Simulation summary

Calculations on the neutral bismuth vacancy in kusachiite (copper bismuth oxide) (Bi-rich limit) with r2SCAN yield an unrelaxed defect formation energy of 6.42 eV and a ΔM_tot of 1 Bohr magnetons. Calculations on a neutral Cd vacancy in HgCd3Te4 (space group P-4m2) (site 2f at 0.5 0.5 0.25, Cd-rich) with r2SCAN+rVV10 yield an unrelaxed defect formation energy of 2.97 eV and a ΔM_tot of 0.0 Bohr magnetons. With r2SCAN, we obtain for the neutral aluminum vacancy in Al3Zr4 (space group P6/mmm, No. 191) (Al-rich limit) an unrelaxed defect formation energy of 3.20 eV and a ΔM_tot of 0.0 Bohr magnetons. With r2SCAN, we obtain for the neutral oxygen vacancy in GeLu2O5 (space group P21/c, No. 14) (4e (0.4, 0.68, 0.49), O-rich environment) an unrelaxed defect formation energy of 4.62 eV and a ΔM_tot of 0.0 Bohr magnetons. With r2SCAN, we obtain for the neutral zinc vacancy in CsCl-type RhZn (Zn-rich limit) (remark: ends as Rh on Zn's site beside a vacancy of Rh) an unrelaxed defect formation energy of 3.47 eV and a ΔM_tot of 0.0 Bohr magnetons. With r2SCAN, we obtain for the neutral oxygen vacancy in zinkosite (zinc sulfate) (Wyckoff 8d, x = 0.12, y = 0.07, z = 0.33, oxygen-rich growth) an unrelaxed defect formation energy of 3.33 eV and a ΔM_tot of 0.0 Bohr magnetons. Calculations on the neutral antimony vacancy in CuAu-I-type GaSb0.5As0.5 (Sb-rich limit) with r2SCAN+rVV10 yield an unrelaxed defect formation energy of 3.47 eV. Calculations on the neutral iron vacancy in Co4Fe3Mn (space group Im-3m, No. 229) (Fe-rich limit) with r2SCAN (remark: ends as Co on Fe's site beside a vacancy of Co) yield an unrelaxed defect formation energy of 3.76 eV and a ΔM_tot of -2.3 Bohr magnetons. Calculations on the neutral oxygen vacancy in AcAl3O7Sr (space group Cmm2, No. 35) (Wyckoff 2a, (x, y, z) = (0, 0, 0.66), O-rich chemical potentials) with r2SCAN yield an unrelaxed defect formation energy of 6.87 eV and a ΔM_tot of 0.0 Bohr magnetons. With r2SCAN, we obtain for the neutral oxygen vacancy in Cu2LaO2Te2Y (space group P4mm, No. 99) (O-rich limit) an unrelaxed defect formation energy of 6.75 eV and a ΔM_tot of 0.0 Bohr magnetons. With r2SCAN, we obtain for the neutral nickel vacancy in Al4MgNi (space group Pmma, No. 51) (Ni-rich limit) an unrelaxed defect formation energy of 2.32 eV and a ΔM_tot of 0.0 Bohr magnetons. Calculations on the neutral iron vacancy in FeHfSi (space group Pnma, No. 62) (Fe-rich limit) with r2SCAN yield an unrelaxed defect formation energy of 2.17 eV and a ΔM_tot of -2.2 Bohr magnetons.